DFT results

[r2SCAN+rVV10] SiCO glass without hydrogen (carbon content 9 at.%, represented by Si42C10O64), reaction Si-C + CH3OH → Si-OCH3 + H-C of one molecule with one Si-C bond, at one 1.92 Å bond picked as typical, with the attacked Si bonded to 2 O and 2 C, and the leaving C to 4 Si at angles of 100°, 110° and 113° to the bond, before the molecule comes (remark: the glass is a bond-switching model): Bader charge of the attacked Si = 3.01 e, Bader charge of the leaving C = -2.66 e
[r2SCAN+rVV10] a-Si:H (10% H, H12Si108 cell), reaction Si-Si + HCl → Si-Cl + H-Si of one molecule with one Si-Si bond, at one 2.29 Å bond picked as typical, with the attacked Si bonded to 1 H and 3 Si, and the leaving Si to 4 Si at angles of 103°, 113° and 123° to the bond, before the molecule comes (remark: a learned potential made the glass): Bader charge of the attacked Si = 0.36 e, Bader charge of the leaving Si = -0.02 e